Within DFT (PBEsol), cubic IrMn₇ (space group Fm3̄m, no. 225) (uniaxial [001] strain of -0.5%) is found to have a ρ of 10.99 g/cm^3, a ⟨dNN⟩ of 2.486 angstrom, a shortest center-to-vertex distance in the Ir coordination polyhedron of 2.486 angstrom, a maximum first-shell bond length around iridium of 2.494 angstrom and a mean lateral strain ε_lat of 0.179 %.

Within r2SCAN meta-GGA, triclinic Cu₂ZnGeS₂Se₂ (space group P1, no. 1) (using the Cu₂ZnSnS₂Se₂ cell parameters) is found to have a conduction-band effective mass of 0.10 m0.

monoclinic V₂MoTe₆ (space group C2/m, no. 12) (uniaxial [100] strain of +0.75%) was studied in HSE06+D3(BJ), where its calculated E_gap equals 0.00 eV.

Ga6C3N2 (space group R-3m) was studied in HSE06 hybrid DFT, where its volume per atom equals 12.1 A^3/atom.